Simulation summary

According to r2SCAN meta-GGA, Au<sub>2</sub>NbVS<sub>4</sub> [P-6m2, no. 187] has a bulk modulus B<sub>0</sub> of 98 GPa. According to r2SCAN meta-GGA, CaMgGa2Al2 [P-3m1] has a bulk modulus B<sub>0</sub> of 53 GPa. At the r2SCAN meta-GGA level, Sr<sub>3</sub>Zn<sub>4</sub>Al<sub>4</sub> [I-43m, no. 217] shows a bulk modulus B<sub>0</sub> of 50 GPa. At the r2SCAN meta-GGA level, Fe14CoGe [Cmmm] shows a bulk modulus B<sub>0</sub> of 174 GPa. At the r2SCAN meta-GGA level, MgRhCu<sub>2</sub> [P4/mmm, no. 123] shows a bulk modulus B<sub>0</sub> of 140 GPa. At the r2SCAN meta-GGA level, Zr<sub>2</sub>NiCu<sub>3</sub>Al<sub>2</sub> [P3m1, no. 156] shows a bulk modulus B<sub>0</sub> of 144 GPa. At the r2SCAN meta-GGA level, ZrW2 [Fd-3m] shows a bulk modulus B<sub>0</sub> of 222 GPa. According to r2SCAN meta-GGA, rock-salt NaH has a bulk modulus B<sub>0</sub> of 24 GPa. In experiments on NaH (Fm-3m), the bulk modulus is 19 GPa (NaCl). At the r2SCAN meta-GGA level, Pt2CuIn [P4/mmm] shows a bulk modulus B<sub>0</sub> of 190 GPa. According to r2SCAN meta-GGA, ordered RhSn<sub>0.75</sub>Ge<sub>0.25</sub> [Pm, no. 6] has a bulk modulus B<sub>0</sub> of 137 GPa. According to r2SCAN meta-GGA, Zr<sub>2</sub>RuSi<sub>2</sub> [C2/m, no. 12] has a bulk modulus B<sub>0</sub> of 169 GPa. According to r2SCAN meta-GGA, GaNbF<sub>6</sub> [P312, no. 149] has a bulk modulus B<sub>0</sub> of 11 GPa. According to r2SCAN meta-GGA, Hf2CuAuGa2 [P3m1] has a bulk modulus B<sub>0</sub> of 141 GPa. At the r2SCAN meta-GGA level, ThCoSi<sub>3</sub> [I4mm, no. 107] shows a bulk modulus B<sub>0</sub> of 140 GPa. At the r2SCAN+rVV10 level, AgSn<sub>5</sub>Te<sub>6</sub> [C2/m, no. 12] shows a bulk modulus B<sub>0</sub> of 49 GPa. According to r2SCAN meta-GGA, Ca<sub>2</sub>RuPtSn<sub>4</sub> [Amm2, no. 38] has a bulk modulus B<sub>0</sub> of 78 GPa.